Computed values

Formula  Method  Remark  ΔVth [V]  Extra thickness [Å]  Formation energy E_f per cation (crystalline oxide reference) [eV]
amorphous SiO2/HfO2 with an oxide layer of 50% Y and 50% Zr  r2SCAN  a learned potential made the glass  -0.286  2.60  0.151